Calculated properties

- Ge3Si5 [Amm2]: rev-vdW-DF2 computed maximum bandgap in the neighbourhood of the Fermi energy 0.453 eV, computed energy of the lowest unoccupied state relative to the highest occupied state 0.453 eV
- Sn4SSe7 [Pm]: optB88-vdW computed maximum bandgap in the neighbourhood of the Fermi energy 0.651 eV, computed energy of the lowest unoccupied state relative to the highest occupied state 0.651 eV
- HfO2 [P42/nmc], Si substituting for Hf, under +3% of biaxial strain in the (001) plane, 25% Si: AM05 computed maximum bandgap in the neighbourhood of the Fermi energy 3.810 eV, computed energy of the lowest unoccupied state relative to the highest occupied state 3.810 eV; vs measured: HfO2 (phase not stated): band gap = 6.0 eV (gate dielectric)
- MoS2, 2D form: HSE06@PBE computed maximum bandgap in the neighbourhood of the Fermi energy 2.258 eV, computed energy of the lowest unoccupied state relative to the highest occupied state 2.258 eV
- 2H-MoTe2 [P63/mmc]: DFT-HSE06 computed maximum bandgap in the neighbourhood of the Fermi energy 1.148 eV, computed energy of the lowest unoccupied state relative to the highest occupied state 1.148 eV; vs measured: band gap = 1.0 eV (2H)
- Al2B3N5 [Cm], point defect V_{Al}^0 (site 2 of 2), 30-atom cell: HSEsol computed maximum bandgap in the neighbourhood of the Fermi energy 1.899 eV, computed energy of the lowest unoccupied state relative to the highest occupied state 0.612 eV, total spin magnetic moment of the cell 3 μ_B, maximum atom-resolved spin moment 0.492 μ_B
- ZnSiO3 [P-1], point defect V_{Zn}^0, 30-atom cell: PBE+D3 (remark: doubtful: the moment doesn't fit the electron count, so bands are partly filled on this k-mesh) computed maximum bandgap in the neighbourhood of the Fermi energy 3.326 eV, computed energy of the lowest unoccupied state relative to the highest occupied state 0.000 eV
- bixbyite In2O3 [Ia-3], neutral In vacancy (site 2 of 2), 40-atom cell: mBJ computed maximum bandgap in the neighbourhood of the Fermi energy 1.827 eV, computed energy of the lowest unoccupied state relative to the highest occupied state 0.055 eV; vs measured: undoped In2O3 (bixbyite, Ia-3): optical gap = 3.71 eV